Calculated properties

InGaAl2Se6 in R3, +2.4% biaxial strain in the (0001) plane by LAK (remark: doubtful: the cell isn't fully relaxed) => E_strained − E_unstrained 12.50 meV per atom, mean in-plane normal stress in the tension-positive convention 3.556 GPa
ZnO, +1.5% equibiaxial strain in (0001) by MACE-MPA-0 (machine-learned potential) => E_strained − E_unstrained 3.603 meV per atom, mean in-plane normal stress in the tension-positive convention 3.039 GPa
InGa3S4 in P3m1, +3% uniaxial strain along [1-100] by DFT (LDA) => E_strained − E_unstrained 5.540 meV per atom, σ_uniaxial (tensile > 0) 2.730 GPa
2H-ZnSe, +3% equibiaxial strain in (0001) by PET-MAD-S 1.6 (machine-learned potential) => E_strained − E_unstrained 15.06 meV per atom, mean in-plane normal stress in the tension-positive convention 3.410 GPa
GaAlAs2 in Cm, -0.8% biaxial strain in the (100) plane by PET-MAD-S 1.6 (machine-learned potential) => E_strained − E_unstrained 1.443 meV per atom, mean in-plane normal stress in the tension-positive convention -1.292 GPa
Zn4GeSiO8 in I-4, +2% [110] uniaxial strain by DFT-PBE => E_strained − E_unstrained 1.789 meV per atom, σ_uniaxial (tensile > 0) 2.401 GPa
Cu2O in Pn-3m, +3% biaxial strain in the (111) plane by PBE0 (remark: doubtful: it includes the strain energy of another functional's geometry) => E_strained − E_unstrained 6.261 meV per atom
SnGe7Si2 in R3m, (0001) biaxial strain, ε_∥ = +2%, ε_⊥ = 0 by DFT-PBE => E_strained − E_unstrained 8.205 meV per atom, mean in-plane normal stress in the tension-positive convention 2.763 GPa
GaAl3O6 in R-3, +2% biaxial strain in the (0001) plane, other dimensions held by DFT (LDA) => E_strained − E_unstrained 12.94 meV per atom, mean in-plane normal stress in the tension-positive convention 10.84 GPa
TaHfCSi in R3m, (0001) biaxial strain, ε_∥ = +2.4%, ε_⊥ = 0 by PET-MAD-S 1.6 (machine-learned potential) => E_strained − E_unstrained 18.94 meV per atom, mean in-plane normal stress in the tension-positive convention 8.329 GPa
HfO2 in P42/nmc, +1.6% uniaxial strain along [100], other dimensions held by DFT (r2SCAN) => E_strained − E_unstrained 3.384 meV per atom, σ_uniaxial (tensile > 0) 6.016 GPa
TaSiCSn in Pmm2, -2.4% biaxial strain in the (001) plane, other dimensions held by DFT-PBE (remark: doubtful) => E_strained − E_unstrained 16.73 meV per atom
AlSn in P-6m2, -4.5% uniaxial strain along [0001], other dimensions held by DFT-PBE (remark: doubtful) => E_strained − E_unstrained 20.26 meV per atom
TaSi7C8 in R3m, +2.4% [0001] uniaxial strain by DFT-PBE => E_strained − E_unstrained 9.024 meV per atom, σ_uniaxial (tensile > 0) 10.94 GPa
PdFe2Ru in P4/mmm, -0.75% equibiaxial strain in (100) by MACE-MPA-0 (machine-learned potential) (remark: not the ground state) => E_strained − E_unstrained 0.149 meV per atom, mean in-plane normal stress in the tension-positive convention -0.182 GPa
TaCu2KSe4 in Ama2, +1% equibiaxial strain in (010) by DFT-PBEsol => E_strained − E_unstrained 0.446 meV per atom
NiPtFe in P3m1, -1% equibiaxial strain in (0001) by MACE-MPA-0 (machine-learned potential) => E_strained − E_unstrained 3.164 meV per atom, mean in-plane normal stress in the tension-positive convention -3.937 GPa
ferroelectric NbLiO3 in R3c, -1% [11-20] uniaxial strain by DFT (r2SCAN) => E_strained − E_unstrained 0.583 meV per atom, σ_uniaxial (tensile > 0) -1.779 GPa
beta-SnSe, -3% [100] uniaxial strain by DFT (LDA) => E_strained − E_unstrained 5.018 meV per atom, σ_uniaxial (tensile > 0) -2.082 GPa
Cd8SSe4Te3 in P3m1, -0.5% equibiaxial strain in (0001) by DFT-PBE => E_strained − E_unstrained 0.495 meV per atom, mean in-plane normal stress in the tension-positive convention -0.359 GPa
SnSi3Ge4 in Pmm2, -1% biaxial strain in the (001) plane by PET-OMat-S (machine-learned potential) => E_strained − E_unstrained 1.689 meV per atom, mean in-plane normal stress in the tension-positive convention -1.160 GPa
PbTiSrBaO6 in Pmm2, (001) biaxial strain, ε_∥ = +2.4%, ε_⊥ = 0 by DFT (r2SCAN) => E_strained − E_unstrained 16.13 meV per atom, mean in-plane normal stress in the tension-positive convention 7.143 GPa
RbAlO2 in Fd-3m, -1.6% biaxial strain in the (111) plane by PET-OMAD-S (machine-learned potential) => E_strained − E_unstrained 5.755 meV per atom, mean in-plane normal stress in the tension-positive convention -3.579 GPa
Si3Ge2Sn in P3m1, +3.6% equibiaxial strain in (0001) by PET-OMat-S (machine-learned potential) => E_strained − E_unstrained 25.94 meV per atom, mean in-plane normal stress in the tension-positive convention 4.501 GPa